bare β-Ga2O3(010), reaction Ga(CF3COO)3* + 3 H* (on O) → Ga vacancy holding 3 H + Ga(CF3COO)3(g) at a top Ga atom (originally bonded to 3 O), 1.37 nm² cell | rev-vdW-DF2//r2SCAN+rVV10 (remark: not checked against measurements; a state may be metastable; crowded by its periodic images; the surface is metastable, as it has a lower form) | E_des of the etch product 4.45 eV
uncovered amorphous Al2O3 surface, reaction AlCl3(py)2* + 3 H* (on O) → Al vacancy holding 3 H + AlCl3(py)2(g) (py = pyridine) at a top Al atom (originally bonded to 3 O), in-plane supercell area: 1.11 nm2 | rev-vdW-DF2//r2SCAN+rVV10 (remark: not checked against measurements; a state may be metastable; crowded by its periodic images; one patch of a glass that a learned potential made) | E_des of the etch product 2.17 eV
Cu(111) with an adatom, reaction Cu(HCOO)2* → Cu(HCOO)2(g) at the added Cu atom (originally bonded to 3 Cu), in-plane supercell area: 1.37 nm2 | r2SCAN+rVV10 (remark: not checked against measurements; a state may be metastable) | E_des of the etch product 2.80 eV
(0001) LaF3, reaction La(HCOO)* + 2 F* → La vacancy + LaF2(HCOO)(g) at a top La atom (originally bonded to 9 F), in-plane supercell area: 1.33 nm2 | ωB97M-V//r2SCAN+rVV10 (remark: not checked against measurements) | E_des of the etch product 6.33 eV
amorphous HfO2 (6.7 F nm⁻²), reaction Hf(OCH3)4* → Hf vacancy + Hf(OCH3)4(g) at a top Hf atom (originally bonded to 5 F and 1 O), in-plane supercell area: 1.19 nm2 | RPBE//r2SCAN+rVV10 (remark: not checked against measurements; one patch of a glass that a learned potential made; the surface is metastable, as it has a lower form) | E_des of the etch product 2.03 eV
5-fold site of α-AlF3(01-12), reaction Al(NH3)2* + 3 F* → Al vacancy + AlF3(NH3)2(g) at a top Al atom (originally bonded to 5 F), in-plane supercell area: 1.92 nm2 | ωB97M-V//r2SCAN+rVV10 (remark: not checked against measurements; a state may be metastable) | E_des of the etch product 4.81 eV
(100) surface of δ-ZnCl2, reaction Zn(NMe3)* + 2 Cl* → Zn vacancy + ZnCl2(NMe3)(g) at a top Zn atom (originally bonded to 4 Cl), in-plane supercell area: 1.82 nm2 | r2SCAN+rVV10 (remark: not checked against measurements) | E_des of the etch product 2.34 eV
clean In2O3(111) surface of the bixbyite phase, reaction InCl3(DME)* + 3 H* (on O) → In vacancy holding 3 H + InCl3(DME)(g) (DME = 1,2-dimethoxyethane) at a top In atom (originally bonded to 5 O), in-plane supercell area: 1.78 nm2 | RPBE//r2SCAN+rVV10 (remark: not checked against measurements; a state may be metastable; the last uptake includes an O atom's return to its site) | E_des of the etch product 0.72 eV
F-terminated m-HfO2(-111) (18.3 F nm⁻²), reaction Hf(acac)3* + F* → Hf vacancy + HfF(acac)3(g) at a top Hf atom (originally bonded to already come out onto the surface, 6.3 Å from its site, and has 6 F), rebuilt surface, 1.31 nm² simulation cell | HSE06-D3(BJ)//r2SCAN+rVV10 (remark: not checked against measurements; crowded by its periodic images; the surface has many rebuilt forms, and lower ones may exist; the surface is metastable, as it has a lower form) | E_des of the etch product 4.45 eV
fivefold site of GaF3(01-12), reaction Ga(HCOO)* + 2 F* → Ga vacancy + GaF2(HCOO)(g) at a top Ga atom (originally bonded to 5 F), in-plane supercell area: 2.01 nm2 | ωB97M-V//r2SCAN+rVV10 (remark: not checked against measurements) | E_des of the etch product 5.25 eV
β-ZrF4(100) with one ZrF4 adunit, reaction Zr(Me2amd)* + 3 F* → ZrF3(Me2amd)(g) (Me2amd = N,N'-dimethylacetamidinate) at the added Zr atom (originally bonded to 6 F), in-plane supercell area: 1.54 nm2 | HSE06-D3(BJ)//r2SCAN+rVV10 (remark: not checked against measurements) | E_des of the etch product 2.42 eV
(100) HfF4, reaction Hf(py)2* + 4 F* → Hf vacancy + HfF4(py)2(g) (py = pyridine) at a top Hf atom (originally bonded to 6 F), in-plane supercell area: 1.52 nm2 | r2SCAN+rVV10 (remark: not checked against measurements; a state may be metastable) | E_des of the etch product 4.38 eV
pristine rutile TiO2(110), reaction Ti(hfac)4* + 4 H* (on O) → Ti vacancy holding 4 H + Ti(hfac)4(g) at a top Ti atom (originally bonded to 5 O), in-plane supercell area: 1.15 nm2 | HSE06-D3(BJ)//r2SCAN+rVV10 (remark: not checked against measurements; crowded by its periodic images; sensitive to the slab's thickness) | E_des of the etch product 2.04 eV
fluorinated w-ZnO(10-10) (11.9 F/nm²), reaction Zn(CH3)2* → Zn vacancy + Zn(CH3)2(g) at a top Zn atom (originally bonded to 4 F and 1 O), in-plane supercell area: 1.34 nm2 | rev-vdW-DF2//r2SCAN+rVV10 (remark: not checked against measurements; a state may be metastable; the surface is metastable, as it has a lower form) | E_des of the etch product 0.87 eV
(10-10) LaCl3, reaction La(hfac)2* + Cl* → La vacancy + LaCl(hfac)2(g) at a top La atom (originally bonded to 8 Cl), in-plane supercell area: 1.96 nm2 | HSE06-D3(BJ)//r2SCAN+rVV10 (remark: not checked against measurements) | E_des of the etch product 4.23 eV
amorphous HfF4 (a-HfF4), reaction HfH3* + F* → Hf vacancy + HfH3F(g) at a top Hf atom (originally bonded to 6 F), in-plane supercell area: 1.39 nm2 | RPBE//r2SCAN+rVV10 (remark: not checked against measurements; includes a rearrangement of the surface; one site of one small amorphous model) | E_des of the etch product 2.36 eV
(100) LiF, reaction Li(CH3CN)* + F* → Li vacancy + LiF(CH3CN)(g) at a top Li atom (originally bonded to 5 F), in-plane supercell area: 1.18 nm2 | ωB97M-V//r2SCAN+rVV10 (remark: not checked against measurements) | E_des of the etch product 3.56 eV
fivefold site of ScF3(100), reaction Sc* + 3 F* → Sc vacancy + ScF3(g) at a top Sc atom (originally bonded to 5 F), in-plane supercell area: 1.62 nm2 | RPBE//r2SCAN+rVV10 (remark: not checked against measurements; the vacancy's form may be peculiar to r2SCAN+rVV10) | E_des of the etch product 4.64 eV
(110) ZnF2, reaction Zn(OCH3)2* → Zn vacancy + Zn(OCH3)2(g) at a top Zn atom (originally bonded to 5 F), in-plane supercell area: 1.65 nm2 | r2SCAN+rVV10 (remark: not checked against measurements) | E_des of the etch product 4.62 eV
(001) SnF4, reaction Sn(HCOO)* + 3 F* → Sn vacancy + SnF3(HCOO)(g) at a top Sn atom (originally bonded to 6 F), in-plane supercell area: 1.65 nm2 | r2SCAN+rVV10 (remark: not checked against measurements) | E_des of the etch product 4.32 eV
bare MgO(100), reaction Mg(tfac)2* + 2 H* (on O) → Mg vacancy holding 2 H + Mg(tfac)2(g) (tfac = trifluoroacetylacetonate) at a top Mg atom (originally bonded to 5 O), 1.41 nm² cell | ωB97M-V//r2SCAN+rVV10 (remark: not checked against measurements; a state may be metastable; crowded by its periodic images) | E_des of the etch product 2.95 eV
(111) BaF2, reaction BaI* + F* → Ba vacancy + BaFI(g) at a top Ba atom (originally bonded to 7 F), in-plane supercell area: 1.48 nm2 | r2SCAN+rVV10 (remark: not checked against measurements) | E_des of the etch product 5.92 eV